Relaxed structures from a DFT study of interstitial N at the Si core of the Lomer edge dislocation in SiC (F-43m)

They can include metastable forms and reference structures, such as a clean host or a free molecule. Learned potentials proposed many of the starting structures, and made any amorphous part.

The host after the guest has left (280 C and 280 Si atoms), relaxed in r2SCAN:
560
Lattice="15.3561 -15.482 -1.5404 15.3562 15.482 1.5401 0 0 12.3218" pbc="T T T"
Si 15.303 -13.821 0.001
C 13.907 -12.652 0.002
C 16.952 -12.722 0.002
Si 15.734 -9.39 0.003
Si 18.81 -9.434 0.006
Si 12.73 -9.316 0.002
Si 9.726 -9.206 0.002
C 14.263 -8.256 0.002
C 17.299 -8.298 0.004
C 20.412 -8.342 0.011
C 8.188 -8.189 0.002
C 11.264 -8.202 0.002
Si 9.724 -5.151 -0.005
Si 6.681 -5.111 0.012
Si 12.717 -5.043 0.007
Si 15.73 -4.99 0.003
Si 18.818 -4.95 0.003
Si 21.966 -4.888 0.002
Si 25.12 -4.89 -0.001
C 8.239 -4.096 0.013
C 5.197 -4.034 -0.004
C 11.152 -4.003 0.004
C 14.161 -3.908 0.003
C 17.214 -3.864 0.002
C 20.341 -3.796 0.002
C 26.747 -3.799 -0.001
C 23.544 -3.701 0
Si 7.002 -1.013 0.016
Si 12.259 -0.754 0.009
Si 4.153 -0.665 0.002
Si 1.11 -0.582 0.001
Si 15.274 -0.594 -0.003
Si 18.369 -0.522 -0.001
Si 28.724 -0.519 0
Si 21.556 -0.369 0.001
Si 25.535 -0.369 0.001
C 10.701 0.248 0.031
Si 10.188 1.395 1.45
C 15.065 -14.907 1.541
Si 14.067 -11.563 1.542
Si 17.113 -11.628 1.542
C 18.747 -10.557 1.543
C 15.654 -10.485 1.541
C 12.671 -10.372 1.542
Si 8.19 -7.178 1.54
Si 11.267 -7.184 1.54
Si 14.278 -7.188 1.54
Si 17.319 -7.191 1.543
Si 20.426 -7.202 1.547
Si 23.541 -7.221 1.54
C 6.658 -6.15 1.536
C 9.733 -6.166 1.539
C 12.763 -6.104 1.538
C 15.782 -6.081 1.542
C 18.861 -6.073 1.545
C 21.987 -6.043 1.542
Si 5.286 -3.008 1.536
Si 17.091 -2.766 1.542
Si 20.257 -2.673 1.542
Si 26.83 -2.674 1.54
Si 23.544 -2.546 1.541
C 6.842 -2.037 1.537
C 3.957 -1.754 1.543
C 15.445 -1.681 1.543
C 18.557 -1.617 1.541
C 28.528 -1.616 1.541
C 21.773 -1.485 1.541
C 25.316 -1.486 1.541
Si 6.214 1.451 1.534
Si 3.031 1.601 1.539
Si 13.348 1.577 1.525
Si 16.43 1.655 1.536
Si 19.445 1.755 1.539
Si 27.643 1.756 1.541
Si 22.256 2.083 1.541
Si 24.832 2.083 1.542
C 8.121 2.413 1.541
C 11.612 2.639 1.524
C 4.753 2.661 1.544
C 14.774 2.748 1.535
C 17.824 2.829 1.539
C 20.704 3.048 1.541
C 26.383 3.048 1.542
C 23.544 3.32 1.542
Si 9.739 5.916 1.527
Si 12.905 6.03 1.532
Si 15.991 6.087 1.538
Si 19.002 6.171 1.54
Si 22.005 6.278 1.541
C 8.179 7.098 1.539
C 11.292 7.109 1.532
C 14.421 7.174 1.537
C 17.463 7.224 1.539
C 20.471 7.287 1.541
Si 19.011 10.426 1.539
Si 12.91 10.525 1.538
Si 16.004 10.495 1.539
C 14.517 11.618 1.54
C 17.574 11.581 1.541
Si 8.316 -3.1 1.569
Si 11.048 -3.027 1.577
Si 14.027 -2.85 1.553
C 12.393 -1.796 1.567
Si 6.592 5.959 1.552
C 10.493 0.324 3.02
Si 15.309 -13.82 3.082
C 13.911 -12.651 3.082
C 16.962 -12.723 3.082
Si 15.741 -9.393 3.081
Si 18.821 -9.441 3.083
Si 12.733 -9.317 3.082
Si 9.727 -9.206 3.082
C 20.425 -8.353 3.085
C 14.268 -8.259 3.079
C 17.308 -8.304 3.081
C 8.188 -8.188 3.081
C 11.266 -8.203 3.082
Si 9.724 -5.176 3.094
Si 6.666 -5.138 3.072
Si 12.734 -5.073 3.082
Si 15.735 -4.996 3.084
Si 18.819 -4.95 3.083
Si 21.967 -4.888 3.082
Si 25.121 -4.891 3.08
C 8.216 -4.148 3.078
C 11.18 -4.06 3.096
C 5.195 -4.042 3.078
C 14.166 -3.92 3.087
C 17.214 -3.863 3.082
C 20.341 -3.796 3.082
C 26.748 -3.799 3.08
C 23.545 -3.701 3.081
Si 9.346 -1.062 3.112
Si 7.041 -1.04 3.072
Si 4.181 -0.674 3.084
Si 12.212 -0.693 3.082
Si 1.124 -0.583 3.082
Si 15.255 -0.59 3.08
Si 18.36 -0.52 3.08
Si 28.73 -0.519 3.081
Si 21.553 -0.369 3.081
Si 25.536 -0.369 3.081
C 5.918 0.383 3.082
C 2.801 0.517 3.082
C 13.584 0.501 3.074
C 16.67 0.57 3.078
C 19.765 0.67 3.08
C 27.325 0.671 3.082
C 22.726 1.066 3.082
C 24.363 1.066 3.082
Si 8.168 3.57 3.076
Si 11.466 3.747 3.06
Si 4.895 3.767 3.083
Si 14.612 3.845 3.073
Si 17.663 3.919 3.078
Si 20.612 4.101 3.081
Si 26.475 4.099 3.082
Si 23.543 4.286 3.082
C 6.581 4.788 3.088
C 9.771 4.764 3.074
C 12.972 4.911 3.071
C 16.072 4.991 3.077
C 19.06 5.113 3.079
C 22.016 5.272 3.081
C 25.072 5.271 3.082
Si 11.292 8.263 3.075
Si 14.409 8.286 3.077
Si 17.453 8.294 3.078
Si 20.472 8.312 3.078
C 9.741 9.435 3.079
C 12.863 9.397 3.077
C 15.948 9.401 3.079
C 18.965 9.377 3.078
Si 14.636 12.719 3.081
Si 17.702 12.662 3.082
C 16.273 13.811 3.082
C 15.06 -14.906 4.622
Si 14.068 -11.562 4.623
Si 17.114 -11.629 4.622
C 18.75 -10.559 4.622
C 15.655 -10.485 4.622
C 12.672 -10.37 4.623
Si 8.186 -7.181 4.625
Si 11.271 -7.188 4.626
Si 14.285 -7.194 4.621
Si 17.324 -7.194 4.62
Si 20.429 -7.205 4.622
Si 23.543 -7.222 4.623
C 6.653 -6.156 4.616
C 9.732 -6.178 4.631
C 12.772 -6.117 4.621
C 15.79 -6.088 4.619
C 18.865 -6.076 4.621
C 21.989 -6.044 4.622
Si 8.194 -3.173 4.635
Si 5.259 -3.003 4.622
Si 11.143 -3.023 4.64
Si 14.057 -2.832 4.623
Si 17.104 -2.763 4.622
Si 20.262 -2.672 4.622
Si 26.83 -2.674 4.621
Si 23.546 -2.545 4.621
C 9.62 -2.056 4.614
C 6.79 -2.034 4.617
C 3.934 -1.753 4.623
C 12.462 -1.771 4.618
C 15.475 -1.677 4.62
C 18.567 -1.616 4.62
C 28.526 -1.615 4.621
C 21.776 -1.485 4.621
C 25.316 -1.485 4.621
Si 6.236 1.443 4.627
Si 10.131 1.418 4.6
Si 3.044 1.602 4.623
Si 13.336 1.586 4.613
Si 16.425 1.658 4.618
Si 19.443 1.756 4.62
Si 27.646 1.757 4.622
Si 22.256 2.084 4.622
Si 24.833 2.083 4.622
C 8.177 2.398 4.623
C 11.592 2.633 4.595
C 4.774 2.656 4.622
C 14.767 2.751 4.614
C 17.821 2.83 4.619
C 20.704 3.049 4.621
C 26.385 3.049 4.623
C 23.544 3.321 4.623
Si 6.614 5.942 4.626
Si 9.749 5.929 4.617
Si 12.906 6.031 4.611
Si 15.99 6.086 4.616
Si 19.002 6.17 4.618
Si 22.005 6.278 4.621
C 8.185 7.099 4.622
C 11.298 7.115 4.617
C 14.421 7.174 4.615
C 17.462 7.223 4.618
C 20.47 7.288 4.618
Si 19.008 10.421 4.619
Si 12.909 10.524 4.619
Si 16.004 10.494 4.619
C 14.517 11.617 4.62
C 17.574 11.58 4.621
Si 9.347 -1.026 6.149
C 10.503 0.368 6.131
Si 11.473 3.749 6.146
C 12.976 4.912 6.148
Si 15.303 -13.82 6.163
C 13.907 -12.65 6.163
C 16.952 -12.721 6.163
Si 15.737 -9.391 6.163
Si 18.814 -9.438 6.16
Si 12.731 -9.315 6.165
Si 9.726 -9.204 6.165
C 14.267 -8.257 6.164
C 17.304 -8.302 6.16
C 20.418 -8.349 6.159
C 8.187 -8.187 6.167
C 11.266 -8.201 6.168
Si 6.654 -5.15 6.165
Si 9.729 -5.159 6.17
Si 12.744 -5.076 6.164
Si 15.743 -4.998 6.158
Si 18.825 -4.952 6.16
Si 21.969 -4.888 6.162
Si 25.121 -4.891 6.161
C 8.193 -4.169 6.169
C 11.206 -4.067 6.165
C 5.186 -4.045 6.161
C 14.183 -3.924 6.153
C 17.224 -3.867 6.159
C 20.345 -3.797 6.161
C 26.747 -3.799 6.16
C 23.546 -3.701 6.161
Si 7.044 -1.02 6.164
Si 4.174 -0.669 6.165
Si 12.225 -0.694 6.155
Si 1.12 -0.582 6.162
Si 15.268 -0.592 6.161
Si 18.367 -0.521 6.161
Si 28.728 -0.518 6.162
Si 21.556 -0.369 6.162
Si 25.536 -0.369 6.162
C 5.891 0.384 6.163
C 2.791 0.518 6.162
C 13.595 0.506 6.155
C 16.678 0.572 6.159
C 19.77 0.671 6.161
C 27.323 0.671 6.162
C 22.727 1.067 6.162
C 24.363 1.067 6.162
Si 8.185 3.561 6.175
Si 4.898 3.763 6.164
Si 14.617 3.846 6.155
Si 17.666 3.92 6.159
Si 20.613 4.102 6.162
Si 26.476 4.101 6.163
Si 23.544 4.288 6.163
C 6.589 4.777 6.167
C 9.778 4.763 6.16
C 16.075 4.993 6.156
C 19.061 5.115 6.16
C 22.016 5.274 6.163
C 25.072 5.273 6.164
Si 11.293 8.262 6.16
Si 14.409 8.285 6.156
Si 17.451 8.292 6.158
Si 20.468 8.309 6.158
C 9.742 9.434 6.161
C 12.863 9.397 6.159
C 15.947 9.4 6.158
C 18.962 9.375 6.159
Si 14.633 12.72 6.161
Si 17.692 12.664 6.162
C 16.266 13.812 6.162
C 15.05 -14.908 7.702
Si 14.06 -11.562 7.704
Si 17.096 -11.627 7.704
C 15.644 -10.481 7.704
C 18.726 -10.549 7.701
C 12.667 -10.369 7.705
Si 8.188 -7.172 7.708
Si 11.269 -7.178 7.709
Si 14.281 -7.188 7.707
Si 17.321 -7.193 7.701
Si 20.426 -7.204 7.702
Si 23.539 -7.222 7.703
C 6.648 -6.157 7.711
C 9.733 -6.163 7.713
C 12.771 -6.107 7.712
C 15.788 -6.085 7.7
C 18.864 -6.076 7.701
C 21.987 -6.044 7.702
Si 8.198 -3.15 7.704
Si 5.257 -2.998 7.702
Si 11.143 -3.014 7.698
Si 14.074 -2.844 7.688
Si 17.114 -2.766 7.699
Si 20.266 -2.673 7.701
Si 26.829 -2.674 7.701
Si 23.546 -2.545 7.701
C 6.778 -2.027 7.702
C 9.626 -2.045 7.656
C 3.924 -1.753 7.701
C 12.5 -1.798 7.673
C 15.493 -1.684 7.696
C 18.576 -1.619 7.7
C 28.523 -1.616 7.701
C 21.78 -1.485 7.701
C 25.315 -1.485 7.701
Si 6.215 1.442 7.712
Si 10.22 1.41 7.696
Si 3.03 1.6 7.705
Si 13.363 1.583 7.7
Si 16.439 1.657 7.7
Si 19.449 1.756 7.702
Si 27.644 1.757 7.703
Si 22.258 2.084 7.703
Si 24.833 2.084 7.703
C 8.163 2.393 7.722
C 4.757 2.66 7.704
C 11.633 2.653 7.684
C 14.785 2.754 7.696
C 17.83 2.832 7.7
C 26.384 3.05 7.703
C 20.707 3.051 7.702
C 23.545 3.323 7.703
Si 6.601 5.949 7.703
Si 9.745 5.914 7.709
Si 12.909 6.032 7.693
Si 15.992 6.086 7.698
Si 19.002 6.171 7.7
Si 22.005 6.279 7.704
C 8.183 7.094 7.705
C 11.295 7.109 7.702
C 14.422 7.174 7.695
C 17.462 7.224 7.699
C 20.47 7.289 7.702
Si 19.002 10.42 7.701
Si 12.909 10.525 7.7
Si 16.001 10.493 7.7
C 14.515 11.617 7.7
C 17.568 11.578 7.701
Si 15.286 -13.82 9.243
C 13.894 -12.651 9.243
C 16.914 -12.721 9.244
Si 15.732 -9.389 9.246
Si 18.805 -9.435 9.244
Si 12.729 -9.314 9.245
Si 9.725 -9.203 9.245
C 14.262 -8.253 9.248
C 17.297 -8.298 9.244
C 20.41 -8.345 9.244
C 8.187 -8.186 9.247
C 11.264 -8.2 9.247
Si 6.663 -5.131 9.25
Si 15.738 -4.994 9.239
Si 18.823 -4.952 9.242
Si 21.967 -4.888 9.242
Si 25.12 -4.891 9.241
C 5.185 -4.04 9.243
C 14.18 -3.917 9.237
C 17.224 -3.866 9.241
C 20.345 -3.797 9.242
C 26.746 -3.799 9.241
C 23.545 -3.701 9.241
Si 7.058 -0.982 9.228
Si 9.379 -0.983 9.159
Si 4.161 -0.669 9.241
Si 12.295 -0.726 9.197
Si 1.111 -0.583 9.241
Si 15.294 -0.597 9.237
Si 18.377 -0.522 9.24
Si 28.724 -0.519 9.241
Si 21.56 -0.369 9.242
Si 25.535 -0.369 9.242
C 10.687 0.296 9.152
C 5.85 0.384 9.244
C 2.771 0.515 9.243
C 13.654 0.49 9.232
C 16.703 0.567 9.238
C 19.78 0.669 9.241
C 27.319 0.67 9.242
C 22.73 1.067 9.242
C 24.364 1.067 9.242
Si 11.499 3.742 9.231
Si 4.856 3.768 9.245
Si 14.629 3.844 9.239
Si 17.673 3.92 9.241
Si 20.615 4.102 9.243
Si 26.473 4.101 9.244
Si 23.544 4.288 9.244
C 6.543 4.804 9.243
C 12.986 4.921 9.231
C 16.081 4.995 9.239
C 19.065 5.117 9.242
C 22.017 5.274 9.244
C 25.07 5.274 9.245
Si 11.293 8.262 9.241
Si 14.408 8.285 9.238
Si 17.45 8.292 9.24
Si 20.467 8.309 9.246
C 9.741 9.434 9.241
C 12.862 9.397 9.239
C 15.946 9.399 9.239
C 18.96 9.375 9.242
Si 14.631 12.72 9.241
Si 17.688 12.664 9.241
C 16.26 13.811 9.241
Si 9.725 -5.136 9.251
Si 12.726 -5.049 9.251
C 8.197 -4.138 9.257
C 11.186 -4.025 9.263
Si 8.077 3.567 9.252
C 9.761 4.733 9.259
C 9.582 -1.907 10.744
Si 10.534 1.305 10.748
C 15.049 -14.909 10.783
Si 14.059 -11.563 10.783
Si 17.094 -11.627 10.784
C 15.643 -10.482 10.785
C 18.722 -10.547 10.788
C 12.667 -10.37 10.784
Si 8.19 -7.173 10.786
Si 11.265 -7.179 10.786
Si 14.274 -7.182 10.788
Si 17.316 -7.189 10.785
Si 20.423 -7.202 10.787
Si 23.538 -7.22 10.781
C 9.732 -6.164 10.785
C 6.662 -6.141 10.796
C 12.759 -6.096 10.793
C 15.781 -6.08 10.784
C 18.86 -6.073 10.785
C 21.985 -6.043 10.783
Si 8.218 -3.087 10.78
Si 5.258 -2.986 10.774
Si 11.089 -2.923 10.784
Si 14.064 -2.835 10.773
Si 17.11 -2.765 10.781
Si 20.264 -2.673 10.782
Si 26.828 -2.674 10.781
Si 23.545 -2.545 10.782
C 6.776 -2.004 10.778
C 3.919 -1.751 10.783
C 12.498 -1.782 10.767
C 15.491 -1.685 10.78
C 18.575 -1.619 10.781
C 28.521 -1.616 10.782
C 21.779 -1.486 10.782
C 25.314 -1.486 10.782
Si 6.059 1.476 10.786
Si 2.983 1.607 10.784
Si 13.429 1.57 10.776
Si 16.458 1.654 10.78
Si 19.456 1.755 10.782
Si 27.637 1.756 10.783
Si 22.259 2.083 10.783
Si 24.831 2.083 10.783
C 7.749 2.436 10.799
C 11.77 2.649 10.758
C 4.641 2.669 10.787
C 14.828 2.748 10.78
C 17.843 2.83 10.781
C 26.38 3.049 10.783
C 20.711 3.05 10.783
C 23.545 3.322 10.783
Si 9.738 5.917 10.78
Si 6.59 5.956 10.787
Si 12.907 6.032 10.776
Si 15.992 6.087 10.78
Si 19.004 6.173 10.785
Si 22.006 6.28 10.785
C 8.176 7.097 10.783
C 11.293 7.11 10.779
C 14.422 7.174 10.778
C 17.463 7.224 10.782
C 20.472 7.291 10.789
Si 19.003 10.424 10.782
Si 12.908 10.525 10.78
Si 16 10.493 10.78
C 14.513 11.617 10.781
C 17.566 11.579 10.781
C 8.783 1.398 11.049
Si 9.07 -0.334 11.793
C 5.826 0.378 12.331
C 2.763 0.514 12.325
C 13.627 0.474 12.324
C 16.691 0.564 12.321
C 19.774 0.668 12.322
C 27.318 0.669 12.323
C 22.728 1.066 12.323
C 24.362 1.066 12.323
Si 8.061 3.588 12.336
Si 11.483 3.732 12.303
Si 4.851 3.772 12.327
Si 14.625 3.843 12.316
Si 17.67 3.919 12.32
Si 20.614 4.101 12.323
Si 26.472 4.1 12.324
Si 23.543 4.286 12.323
C 9.751 4.734 12.301
C 6.53 4.82 12.34
C 12.977 4.914 12.315
C 16.078 4.994 12.32
C 19.063 5.114 12.323
C 22.016 5.272 12.324
C 25.07 5.272 12.324
Si 11.292 8.263 12.317
Si 14.409 8.286 12.319
Si 17.453 8.294 12.322
Si 20.475 8.318 12.329
C 9.74 9.435 12.321
C 12.863 9.398 12.32
C 15.948 9.401 12.321
C 18.964 9.377 12.323
Si 14.63 12.72 12.321
Si 17.687 12.666 12.321
C 16.257 13.81 12.322
